BEEF-vdW predicts that monoclinic Nb₂CrMn₃Ru₆ [C2/m] (remark: doubtful: it includes the strain energy of another functional's geometry) has a formation energy referenced to the P4/mmm phases of NbMnRu₂ and CrMnRu₂ of 11.43 meV atom⁻¹.